formula & space group & case & functional & remark & result \\
\hline
ordered In0.8Al0.2As0.6Sb0.4 & R3m, rhombohedral & Se(Sb) (next to 4 In), 1 in 8 & r2SCAN & - & near-Fermi-level density of states (DOS, window half-width ≈ 0.4 eV) 0.121 states/eV per atom \\
CaPtPdGa2 & I-4m2 & Al substituting for Ga, 1 in 10 & r2SCAN & - & near-Fermi-level density of states (DOS, window half-width ≈ 0.4 eV) 0.470 states/eV per atom \\
FeGa & R-3m, rhombohedral & Si(Fe) (site 1 of 3), 1 in 13 & r2SCAN & - & near-Fermi-level density of states (DOS, window half-width ≈ 0.4 eV) 0.488 states/eV per atom; spin polarisation near the Fermi level -50.79 %; total spin magnetic moment of the cell 25.99 μB; maximum local spin moment 2.423 μB \\
Pd2Ag2Al(110) surface & I4/mmm, tetragonal & 4.1 Å film & HSEsol & doubtful & near-Fermi-level density of states (DOS, window half-width ≈ 0.2 eV) 0.301 states/eV per atom \\
BaPtSnGe2 & I4mm & Pd substituting for Pt, 1 in 5 & MACE-MPA-0 (machine-learned potential) & - & ΔE_sub 0.2 eV \\
Ba2MgAg3Zn4 & C222, orthorhombic & - & r2SCAN & - & near-Fermi-level density of states (DOS, window half-width ≈ 0.4 eV) 0.560 states/eV per atom \\
CsO3Br & R3m, rhombohedral & Cl(Br), 1 in 9 & HSE06 & - & calculated largest Eg near the Fermi energy 5.984 eV; calculated energy gap between occupied and unoccupied states 5.984 eV \\
ZrCl2I2 & P2/c & neutral Cu interstitial, 30-atom cell & r2SCAN+D3(BJ)-ATM & doubtful & calculated largest Eg near the Fermi energy 1.643 eV \\